DFT results

At the hybrid DFT (HSE06) level, monoclinic Ra2SrCaBr8 (No. 12) (+1% uniaxial strain parallel to [010]) shows a calculated Eg^dir of 5.311 eV, an energy difference ΔE with respect to the unstrained lattice of 0.134 meV/atom and a σ (uniaxial, tension positive) of 0.127 GPa. According to DFT (r2SCAN), Li6AsSb (P-6m2) has a calculated Eg^dir of 2.159 eV. At the HISS+SOC level, NaLuRuH6 (F-43m) (+4.5% shear strain between [110] and [001]) shows a calculated Eg^dir of 4.727 eV. According to HISS, trigonal InB2P2Sb (No. 156) (remark: doubtful) has a calculated Eg^dir of 0.634 eV.